- gas-phase dissociative electron attachment e⁻ + Ru(NMe2)3 → Ru(NMe2)2⁻ + NMe2: PBE0-D3(BJ)//ωB97X-D3(BJ) (remark: not checked against measurements; a ground state's spin is unsure) thermochemical threshold energy at 0 K 2.17 eV
- electron-impact dissociative attachment of SnCl2(OH2) gas forming SnCl(OH2) and Cl⁻: r2SCAN-D4//ωB97X-D3(BJ) (remark: not checked against measurements) thermochemical threshold energy at 0 K 0.63 eV
- electron-impact dissociative attachment of N2H2 gas forming N2H and H⁻, parent molecule: diazene: CCSD(T)//ωB97X-D3(BJ) (remark: not checked against measurements) thermochemical threshold energy at 0 K 1.95 eV
- gas-phase dissociative ionization e⁻ + Al(SiMe3)Cl2 → AlCl2 + SiMe3⁺ + 2 e⁻: r2SCAN-D4//ωB97X-D3(BJ) (remark: not checked against measurements) thermochemical threshold energy at 0 K 9.14 eV
- dissociative electron attachment to gas-phase NiI(NH2) yielding Ni(NH2)⁻ + I: ωB97M-V//ωB97X-D3(BJ) (remark: not checked against measurements; a ground state's spin is unsure) thermochemical threshold energy at 0 K 2.21 eV
- gas-phase dissociative electron attachment e⁻ + Zr(OMe)3 → Zr(OMe)2 + OCH3⁻: B2GP-PLYP-D3(BJ)//ωB97X-D3(BJ) (remark: not checked against measurements; a ground state's spin is unsure) thermochemical threshold energy at 0 K 3.77 eV
- gas-phase dissociative ionization e⁻ + Mo(MeCp)(CO)(NO) → Mo(MeCp)(CO) + NO⁺ + 2 e⁻: ωB97M-V//ωB97X-D3(BJ) (remark: not checked against measurements; far from the other functionals; a ground state's spin is unsure) thermochemical threshold energy at 0 K 12.37 eV
- the gas-phase dissociative ionization e⁻ + TiClBr → TiCl⁺ + Br + 2 e⁻: ωB97M-V//ωB97X-D3(BJ) (remark: not checked against measurements) thermochemical threshold energy at 0 K 11.20 eV
- electron-impact dissociative attachment of CF2CFCF2 gas forming CF2CFCF and F⁻, parent molecule: pentafluoroallyl radical: PBE0-D3(BJ)//ωB97X-D3(BJ) (remark: not checked against measurements) thermochemical threshold energy at 0 K 1.36 eV
- the gas-phase ion-pair formation e⁻ + TiCl4(AsH3) → TiCl4⁻ + AsH3⁺ + e⁻: ωB97M-V//ωB97X-D3(BJ) (remark: not checked against measurements; far from the other functionals) thermochemical threshold energy at 0 K 6.62 eV
- electron-impact fragmentation of In(OH)3 gas into the positive ion In(OH)2⁺ and the negative ion OH⁻: B2GP-PLYP-D3(BJ)//ωB97X-D3(BJ) (remark: not checked against measurements) thermochemical threshold energy at 0 K 9.46 eV
- the gas-phase dissociative electron attachment e⁻ + PEt2 → PEt + C2H5⁻: B2GP-PLYP-D3(BJ)//ωB97X-D3(BJ) (remark: not checked against measurements) thermochemical threshold energy at 0 K 3.05 eV
- negative-ion formation pathway Y(NH2) + e⁻ → NH2⁻ + Y in the gas phase: PBE0-D3(BJ)//ωB97X-D3(BJ) (remark: not checked against measurements; an atom's spin-orbit lowering may be too small) thermochemical threshold energy at 0 K 3.60 eV
- CO⁺ + MoCl2(CO)2 + 2e⁻ fragmentation channel of gas-phase MoCl2(CO)3 under electron impact: ωB97M-V//ωB97X-D3(BJ) (remark: not checked against measurements; a ground state's spin is unsure) thermochemical threshold energy at 0 K 14.98 eV
- gas-phase ion-pair formation e⁻ + MoCp(OMe) → MoCp⁺ + OCH3⁻ + e⁻: ωB97M-V//ωB97X-D3(BJ) (remark: not checked against measurements) thermochemical threshold energy at 0 K 9.13 eV
- gas-phase dissociative ionization e⁻ + InMe(OMe) → InMe + OCH3⁺ (rearranged) + 2 e⁻: B2GP-PLYP-D3(BJ)//ωB97X-D3(BJ) (remark: not checked against measurements) thermochemical threshold energy at 0 K 9.02 eV
- gas-phase ion-pair formation e⁻ + Te(SMe)2 → Te(SMe)⁺ + SMe⁻ + e⁻: CCSD(T)//ωB97X-D3(BJ) (remark: not checked against measurements; a ground state's spin is unsure) thermochemical threshold energy at 0 K 8.50 eV
- the gas-phase dissociative electron attachment e⁻ + IrCl3Br → IrCl3⁻ + Br: ωB97M-V//ωB97X-D3(BJ) (remark: not checked against measurements; includes a large, rough spin-orbit shift; a ground state's spin is unsure) thermochemical threshold energy at 0 K -2.03 eV
- gas-phase dissociative electron attachment e⁻ + Hdmpd → (CH3)2CCHC(CH2)2 + H⁻, parent molecule: 2,4-dimethyl-1,3-pentadiene: PBE0-D3(BJ)//ωB97X-D3(BJ) (remark: not checked against measurements) thermochemical threshold energy at 0 K 3.02 eV
- gas-phase dissociative electron attachment e⁻ + HfCpH3 → HfCpH2 + H⁻: r2SCAN-D4//ωB97X-D3(BJ) (remark: not checked against measurements) thermochemical threshold energy at 0 K 2.57 eV
- the gas-phase dissociative ionization e⁻ + Y(SH) → Y⁺ + SH + 2 e⁻: ωB97M-V//ωB97X-D3(BJ) (remark: not checked against measurements; a ground state's spin is unsure; spin-contaminated) thermochemical threshold energy at 0 K 10.02 eV
- the gas-phase dissociative ionization e⁻ + SiCl(OEt) → SiCl⁺ + OEt + 2 e⁻: r2SCAN-D4//ωB97X-D3(BJ) (remark: not checked against measurements; a structure keeps a stray imaginary mode) thermochemical threshold energy at 0 K 12.02 eV
- gas-phase dissociative electron attachment e⁻ + GaMe(SMe) → Ga(SMe)⁻ + CH3: PBE0-D3(BJ)//ωB97X-D3(BJ) (remark: not checked against measurements) thermochemical threshold energy at 0 K 0.85 eV
- gas-phase dissociative ionization e⁻ + Mo(NtBu)2(NMe2)2 → Mo(NtBu)(NMe2)2 + NtBu⁺ (rearranged) + 2 e⁻: ωB97M-V//ωB97X-D3(BJ) (remark: not checked against measurements; a ground state's spin is unsure) thermochemical threshold energy at 0 K 10.69 eV